DFT results

Within HSE06, monoclinic Ba2ScCl7 in P2_1, No. 4 is found to have a computed electronic band gap of 5.1 eV. Within HSE06, orthorhombic LiAgAu2Ti2O6 in Ama2, No. 40 is found to have a computed electronic band gap of 2.0 eV. tetragonal Mn2TiO6 in P4_2/mnm, No. 136 was studied in r2SCAN+U, where its ΔE_f equals -2.3 eV per atom. monoclinic Ti8Nb3SbO26 in P2/m, No. 10 was studied in r2SCAN+U, where its ΔE_f equals -3.0 eV per atom. tetragonal Li2Mg3F8 in P4_32_12, No. 96 was studied in r2SCAN+rVV10, where its volume per atom equals 11 A^3/atom. trigonal Sc6Al4B9 in P-3m1, No. 164 was studied in r²SCAN, where its incompressibility equals 142 GPa. hexagonal Au2Zr5N4 in P6_3/mmc, No. 194 was studied in r²SCAN, where its ΔE_f equals -1.5 eV per atom. The (102) surface of tetragonal Zn3CoSe4 in I-42m, No. 121 (slab: large) was studied in the study of adsorption in HSE06 (starting from r2SCAN's structures), where its energy of adsorption of CO from the Heyd–Scuseria–Ernzerhof (HSE06) functional equals -0.70 eV. Within PBEsol, monoclinic Na2Ti9N12 in C2/m, No. 12 is found to have a volume per atom of 11 A^3/atom. monoclinic Ac3Fe2Sb6 in P2/c, No. 13 was studied in r²SCAN, where its maximum local moment m_max equals 3.05 Bohr magnetons, its magnetisation μ_0M equals 0.00 T, its abs((N_↑ − N_↓)/(N_↑ + N_↓)) at E_F equals 0.00 % and its energy of the lowest non-ferromagnetic order relative to the ferromagnetic state equals -90 meV per magnetic atom. Within r²SCAN, orthorhombic VFe7Co4 in Immm, No. 71 is found to have a volume per atom of 12 A^3/atom. Within r2SCAN+rVV10, triclinic MnSn4O4(PO4)5 in P1, No. 1 is found to have a ΔE_f of -2.0 eV per atom.